Within mBEEF, Sr2MnRh4Sb3 [P-4m2] (remark: not the ground state; doubtful: it includes the strain energy of another functional's geometry) is found to have a formation enthalpy of -0.79 eV/atom.
Within r2SCAN meta-GGA, Ag1 I1 Te1 [C2/m, No. 12] is found to have a formation enthalpy of -0.27 eV/atom.